Calculated properties

According to PET-OMat-S (machine-learned potential), Mn2NiSn3 (space group Cmmm) has a formation energy of -0.07 eV/atom.
At the r²SCAN level, iridium fluoride (IrF4) (space group Fdd2, #43) (+1% (100) biaxial strain) shows a maximum local spin moment of 0.698 Bohr magnetons, an elastic strain energy of 0.045 meV per atom and a mean in-plane stress σ∥ (positive = tensile) of 0.499 GPa.
According to rVV10, manganese tin selenide (MnSnSe4) (space group P2/m, #10) (spin-parallel state) has a density of electronic states g(E) within roughly 0.4 eV on either side of the Fermi level of 0.393 states/eV per atom, a spin polarization P close to the Fermi level of -5.81 % and a maximum local spin moment of 2.891 Bohr magnetons.
According to LDA, C4H10Br2CuN10 (space group P-1, #2) (at 2 GPa) (remark: doubtful) has an average electron effective mass of 3.96 m_0.
At the GGA-PBEsol level, Ru6Al5Ge (space group Cmmm) shows a density of electronic states g(E) within roughly 0.4 eV on either side of the Fermi level of 0.670 states/eV per atom.
At the MACE-MPA-0 (machine-learned potential) level, La3Cu3Bi4 (space group I-43d) shows a formation energy of -0.67 eV/atom.
At the r²SCAN level, cesium potassium yttrium bromide (Cs2KYBr6) (space group I4/mmm, #139) shows an average volume per atom of 40.7 Å³/atom.
According to SevenNet-l3i5 (machine-learned potential), tantalum palladium silicide (Ta2PdSi2) (space group P4/mbm, #127) has an average volume per atom of 15.2 Å³/atom.
At the PET-MAD-S 1.6+D3(BJ) (machine-learned potential) level, RbH2I (space group Pmmn, #59) (remark: without LO-TO splitting) shows an ω_max(Γ) of 4460 cm-1.
According to r²SCAN, LiAgCrO4 (space group I-4) (+3.6% uniaxial strain along [001]) has an average volume per atom of 14.5 Å³/atom.
At the r²SCAN level, Sc4Mn2Fe2Si3Ge (space group Pm, #6) (+3% (010) biaxial strain) shows an average volume per atom of 16.7 Å³/atom.
At the GGA-PBEsol level, Sr2NiPtO6 (space group P-3m1) (remark: doubtful) shows an ε(0) of 19.4.
According to MACE-MPA-0 (machine-learned potential), Sb8O8Te3S (space group P4/mmm) has a softest optical mode frequency at q = 0 (negative if unstable) of -98.29 cm-1.
According to GGA-PBEsol, indium gallium aluminum phosphide (In3GaAl2P6) (space group C222, #21) has an average volume per atom of 22.7 Å³/atom.
At the HSE06 level, Hf2NbSe3Te3 (space group P3m1, #156) (+2% (0001) biaxial strain) shows a density of electronic states g(E) within roughly 0.2 eV on either side of the Fermi level of 0.309 states/eV per atom.
At the GGA-PBEsol level, the Fe-Ir-Co compound FeIr2Co (space group Pmmn, #59) ((001) in-plane biaxial strain of +2%, no out-of-plane cell relaxation) shows an average nearest-neighbor distance of 2.558 Å, a shortest Fe nearest-neighbour distance of 2.558 Å and a maximum first-shell Fe–neighbour separation r_max of 2.708 Å.